With LAK, we obtain for Ca3PBr2Cl (space group P4/mmm) a volume of 28.4 Å³ per atom.

Calculations on Cl_S in TiCu3S4 (space group P-43m) (sublattice concentration 1/16) with SOGGA yield a substitution energy of -0.75 eV.

With DFT-r2SCAN, we obtain for Hf4Ga2S (space group P-1) a calculated band gap of 0.00 eV.

With DFT-HSE06, we obtain for the (10-11) surface plane of TiAg2 (space group P6/mmm) (d_slab = 6.7 Å) a calculated band gap of 0.00 eV.